compound  space group  theory  remark  mixing energy relative to NbAsI and NbAsBr in the Cm structure [meV/atom]
Nb$_{3}$As$_{3}$IBr$_{2}$  Cm, No. 8  DFT-PBE  doubtful: the cell and its end members may not have kept one structure  29.17